First-principles data

star-C4 adsorbed on Si-terminated NiSi2(111) (star-C4: three bare carbon atoms around a fourth) was studied in r2SCAN+rVV10//rev-vdW-DF2 (remark: the same calculation in rev-vdW-DF2 missed its lab check; the surface itself rearranges), where its formation energy (against CH4(g) and H2(g)) equals 11.58 eV.

gadolinium-doped ZrO2 in the polar Pca2_1 phase, Gd on 6.25% of cation sites with compensating V_O on 1.56% of O sites ((001) film at -2% biaxial strain, one quasi-random Zr30Gd2O63 cell, uniform polarization reversal through the tetragonal structure) was studied in r2SCAN+rVV10 (remark: 4f levels left out), where its volume per cation site (at the transition state) equals 33.48 Å³ and its computed band gap (at the transition state) equals 4.17 eV.

the reaction H2O* → OH* + H* on Si-terminated CoSi2(111) precovered with 5.4 SiCl per nm² (1.12 nm² cell) was studied in RPBE//rev-vdW-DF2 (remark: any barrier to entering the layer is left out), where its energy of the transition state relative to the gas-phase reactant equals 0.44 eV.

substitutional Si on Sc sites at the Al3Sc(111)/TiN(111) interface (N-terminated TiN) (most stable site, one solute atom per 0.87 nm², matched at 1:4 surface cells, rotated by 0°, TiN strained by -3.4% and -3.4%) was studied in r2SCAN (remark: an idealized interface, with no sites tried inside the TiN), where its shortest Si-Al distance from the solute equals 2.59 Å, its shortest Si-N distance from the solute equals 3.50 Å, its Bader charge of the Si solute equals -1.67 e and its Voronoi volume of the Si solute equals 16.3 Å³.

the Σ3 (110)/(114)[1-10] asymmetric tilt grain boundary in L12 Al3Sc was studied in r2SCAN (remark: a lower structure may exist), where its shortest Al-Al distance equals 2.71 Å, its shortest Al-Sc distance equals 2.78 Å and its shortest Sc-Sc distance equals 2.96 Å.

Ce-doped t-ZrO2 (P42/nmc, 12.5% Ce on cation sites) (clamped to the polar phase's (111) plane at -2% biaxial strain, in its own lowest orientation, one quasi-random Zr28Ce4O64 cell) was studied in r2SCAN+rVV10, where its mean Bader charge of Ce equals 2.41 e, its mean Bader charge of Zr equals 2.69 e and its mean Bader charge of O equals -1.33 e.

an m-Hf0.5Zr0.5O2 (001) slab in vacuum (P21/c, 2 cation layers) (Hf and Zr in alternate planes, in-plane lattice relaxed, with areas as cut, bare) was studied in one-shot HSE06 on r2SCAN+rVV10 orbitals and geometries (remark: not checked against measurements; the film left that phase as it relaxed, and what it became depends on the search; the k-mesh can miss a band edge), where its ionisation energy (mean of both faces) equals 9.43 eV, its electron affinity (mean of both faces) equals 2.85 eV and its computed band gap (counting any surface states) equals 6.58 eV.

Bis(ethylcyclopentadienyl)ruthenium adsorbed on a full inhibitor layer of butanal (bound by butanal → C4H7O* + ½ H2; 5.6 per nm²), less one molecule per cell, on pristine TiN(100) (1.78 nm² cell, gas at 10 Pa) was studied in transition-state theory on optB88-vdW//r2SCAN+rVV10 (remark: not checked against measurements; with estimated vibrations), where its log10 of the equilibrium fractional coverage by the intact molecule, ignoring reactions (250 °C) equals -7.1.

Within scalar-relativistic LDA, the isolated neutral Se–Xe diatomic system (lowest electronic state found, relative to the separate atoms) (remark: not checked against measurements) is found to have an interaction energy (3.5 Å apart) of -0.159 eV.

Within r2SCAN+rVV10, the etch step (*O)2HfF2 + HCl(g) → (*O)HfClF2···*OH (HCl adding across the Hf-O back bond; once the site has reacted with 1 HF; Hf in place of the reacting Si atom; the site also has a dative bond to *OH) on α-cristobalite SiO2(101) with 4.9 single silanols per nm² (1.63 nm² cell) is found to have a zero-point correction to the activation barrier (from the adsorbed state) of -0.06 eV, a zero-point correction to the transition-state energy (relative to the separated reactants) of 0.00 eV, a zero-point correction to the adsorption energy before reaction of 0.06 eV and a zero-point correction to the reaction energy (from the separated reactants to the product) of 0.13 eV.

the gas-phase reaction Rh(MeCp)(C2H4)2 → Rh(C2H4)2 + MeCp was studied in r2SCAN-D4//PBE0-D3(BJ) (remark: not checked against measurements), where its bond dissociation enthalpy at 298 K equals 328.8 kJ/mol.

Within transition-state theory on HSE06-D3(BJ)//r2SCAN+rVV10, the reaction [CH3O3S]* + MoCl5 → Cl* + [CH3O3S]MoCl4 at a full inhibitor layer of methanesulfonic acid (bound by MeSO3H + OH* → CH3SO3* + H2O; 3.6 per nm²), less one molecule per cell, on amorphous Al2O3 with 7.2 OH per 100 Å² of surface (1.11 nm² cell, gas at 10 Pa) (remark: not checked against measurements; from a constrained structure, not a true saddle; in the adsorbed product the ligand only bridges to the surface; one patch of a glass that a learned potential made; the slab has a lower form; with estimated vibrations) is found to have a log10 of the net rate per site in s⁻¹, ignoring competing reactions (250 °C) of -1.9, a log10 of the net rate per site in s⁻¹, ignoring competing reactions (400 °C) of -0.3 and a log10 of the net rate per site in s⁻¹, ignoring competing reactions (550 °C) of 0.5.

amorphous Ni50Zr50 with one added Mo atom (relaxed from the largest voids, mean over sites) was studied in r2SCAN (remark: a learned potential made the glass), where its Bader charge of Mo (at the easiest hop's saddle) equals -0.79 e, its Bader volume of Mo (at the easiest hop's saddle) equals 20.9 Å³, its magnetic moment of Mo (at the easiest hop's saddle) equals 0.0 μB and its distance from Mo to its nearest atom (at the easiest hop's saddle) equals 2.43 Å.

Within transition-state theory on HSE06-D3(BJ) on r2SCAN+rVV10 geometries, a single S atom on freestanding graphene with a pore formed by removing one C₆ ring and replacing the 6 edge atoms with O (remark: not checked against measurements; assumes that the spin changes freely; rough, by a factor of ten or more; no tunnelling) is found to have a log10 of the rate of crossing the barrier through the sheet in s⁻¹ (from where it lands, 25 °C) of -18.7 and a log10 of the rate of crossing the barrier through the sheet in s⁻¹ (from where it lands, 400 °C) of -0.8.

β-brass (CuZn) was studied in RPBE (remark: not checked against measurements), where its product ρλ of resistivity and mean free path (constant mean free path) equals 7.40 ×10⁻¹⁶ Ω m².

Within binary-encounter-Bethe (BEB) theory on Hartree-Fock orbitals with an ωB97M-V threshold, gaseous HfCp(OMe) (name: (cyclopentadienyl)(methoxo)hafnium) (remark: not checked against measurements; Hartree-Fock's electronic state may differ from DFT's; spin-contaminated) is found to have a peak total electron-impact ionization cross section of 20.6 Å² and an electron energy at the peak of the ionization cross section of 70 eV.